DFT results

compound	theory	shear modulus (isotropic average) [GPa]	polycrystalline Young's modulus E [GPa]	Poisson's ratio (polycrystalline average)	single-crystal elastic constant C11 [GPa]	single-crystal elastic constant C12 [GPa]	single-crystal elastic constant C13 [GPa]	expt.
AlB2-type vanadium diboride	SCAN	257	601	0.169	733	126	130	Young's modulus 510 GPa
bcc tantalum metal	optB88-vdW	57.1	156	0.369	262	168	168	shear modulus 69 GPa (0 K), Young's modulus 185 GPa (annealed), Poisson's ratio 0.35 (annealed), C11 261 GPa (bcc), C12 158 GPa (bcc, single crystal)